Calculated properties

crystal & space group & theory & magnetic moment [μ_B/atom] \\
\hline
LaPt$_{6}$B$_{2}$ & R$\bar{3}$m & DFT (r2SCAN) & 0.0 \\
chalcopyrite CuAlS$_{2}$ & - & HSE06+D3 & 0.0 \\